amorphous InGaZnO_x (In/Ga/Zn molar ratio 1/3/2), metal with a share of the trapped electrons at an O vacancy holding one H (charge -1; with two electrons trapped on metals) by LAK ΔSCF on r²SCAN geometries (remark: not checked against measurements; a learned potential made the glass; some sites may ionize in a larger cell; some sites aren't minima in HSE06; some sites include a lasting rearrangement of the glass; most sites are probably less stable than at charge +1) → Ga 2p XPS BE shift variability between sites where the probed atom is Ga (1 SD, n = 22) 0.33 eV
amorphous gallium-zinc oxide (1:1 Ga:Zn), metal with a share of the trapped electrons at an O vacancy holding one H (charge -1; with two electrons trapped on metals) by LAK ΔSCF on r²SCAN geometries (remark: not checked against measurements; a learned potential made the glass; some sites include a lasting rearrangement of the glass) → Ga 2p XPS BE shift variability between sites where the probed atom is Ga (1 SD, n = 29) 0.29 eV